{"formula": "FeNi3", "sg": "Pmmn", "case": "-3% biaxial strain in the (001) plane", "xc": "GAM", "calculated Eg [eV]": 0.00}
{"formula": "AlBN2", "sg": "Pmm2", "xc": "rev-vdW-DF2", "conduction-band effective mass [m_e]": 0.48}
{"formula": "Al6FeGe2", "sg": "P-62m", "xc": "PBEsol+DMFT", "maximum dynamically screened moment of a d shell in the paramagnetic state [μB]": 0.182, "maximum instantaneous local moment of a d shell [μB]": 1.606, "mass enhancement factor": 1.135}
{"formula": "C9H3Cl2NO2S", "sg": "C2/c", "case": "at 1.5 GPa", "xc": "DD-r²SCANH", "calculated Eg [eV]": 4.92}